Zr2HgGa (space group No. 123), same cell size and shape as Zr2HgAl by LDA => calculated E_gap 0.00 eV